| compound | method | remark | formation energy when neutral (W-rich, with Mg from hcp Mg) [eV] | formation energy when neutral (Se-rich, with Mg from hcp Mg) [eV] |
|---|---|---|---|---|
| Mg_Se point defect in suspended monolayer 2H-WSe2 | rev-vdW-DF2 | a lower bound, as the guest's own compounds aren't counted; not checked against measurements | 2.34 | 3.08 |